DFT results

compound; symmetry; system; theory; remark; result
Ag3Al; C2/c; neutral Al-on-Ag antisite (next to 9 Ag and 3 Al), 32-atom cell; N12; -; density of states within about 0.4 eV of the Fermi level 0.272 states/eV per atom
TiLiCsF6(11-20) surface; No. 149; 5.3-Å-thick slab; MS-B86bl; doubtful: it includes the strain energy of another functional's geometry; surface energy 0.11 J/m²
KNCO(11-20) surface; No. 160; 10.4-Å-thick slab; HISS; -; electron affinity 0.91 eV
InSc4YN6; No. 164; neutral missing scandium atom (site 2 of 2), 36 atoms/cell; r2SCAN; -; "mean outward shift of the defect site's first shell of neighbours 0.163 Å; largest shift of a host atom 0.166 Å"
Pt2Ge; No. 62; -; r2SCAN; -; density of states within about 0.4 eV of the Fermi level 0.229 states/eV per atom
B20 AlPt; No. 198; manganese at the platinum position, substitution level 1/16; BEEF-vdW; doubtful: it includes the strain energy of another functional's geometry; substitution energy 1.78 eV
SnGeS2Se2; P21/m; sheet, 3 layers; rVV10; doubtful: the gap is so narrow that the bands may be inverted; mean electron effective mass 0.23 electron masses
Al2CoTi; -; (11-20)-oriented film, approximately 8 Å thick, indexed in the ordered unit cell, with Ge on the outermost Al sites; PBEsol; -; net magnetic moment 0.27 μB per atom
ZnBa2Si3; No. 69; magnesium at the zinc position, substitution level 1/4; r2SCAN; -; substitution energy 0.59 eV
ZnCd2Mg3Te6; No. 115; neutral zinc antisite on the magnesium site (site 2 of 2), 48-atom cell, μi = μi(pure element); r2SCAN; -; formation energy 1.04 eV
Al2CuHf; No. 123; zirconium at the hafnium position, substitution level 1/8; PBEsol; -; substitution energy -0.25 eV
Cu2HfSc3(110) surface; No. 123; 4.5-Å-thick slab; r2SCAN+SOC; doubtful: it includes the strain energy of another functional's geometry; surface energy 1.32 J/m²